DFT results

- LiPd [#187]: LAK (remark: not checked against measurements) ballistic-limit conductance per cross-sectional area, current crossing the (0001) plane 0.284 ×10¹⁵ S/m², ballistic-limit conductance per cross-sectional area, current crossing the (101̄0) plane 0.692 ×10¹⁵ S/m², ballistic-limit conductance per cross-sectional area, current crossing the (112̄0) plane 0.741 ×10¹⁵ S/m², ballistic-limit conductance per cross-sectional area, current crossing the (101̄1) plane 0.627 ×10¹⁵ S/m², mean ballistic G/A, averaged over all planes 0.614 ×10¹⁵ S/m²
- Cl at the coincidence interface of Ru(0001) with Al-terminated α-Al2O3(0001), one solute atom per 0.76 nm², matched at 3:1 surface cells, rotated by 30°, Al2O3 strained by -1.6% and -1.6%: DFT-r2SCAN (remark: not checked against measurements; an idealized interface, with no sites tried inside the Al2O3; the cell's two interfaces act on each other across the thin layer; a lower structure may exist) E_seg,min (from a bulk Ru substitutional site, negative if bound) -1.79 eV